Calculated properties

## cyclo[CCCHCHCH] adsorbed on Mo/Si-terminated tetragonal MoSi2(110)
rev-vdW-DF2 results
shortest C–Si bond length between adsorbate and surface: 1.88 angstrom
shortest C–Mo bond length between adsorbate and surface: 2.26 angstrom
d<sub>max</sub>(C-C) within the adsorbate: 1.44 angstrom
carbon–hydrogen bond length in the adsorbate: 1.09 angstrom

## CH3CO adsorbed on Ni/Si-terminated NiSi(111)
rev-vdW-DF2 results
shortest C–Si bond length between adsorbate and surface: 1.96 angstrom
shortest O–Si bond length between adsorbate and surface: 1.70 angstrom
carbon–hydrogen bond length in the adsorbate: 1.10 angstrom
intra-adsorbate C–C bond length: 1.51 angstrom
carbon–oxygen bond length in the adsorbate: 1.45 angstrom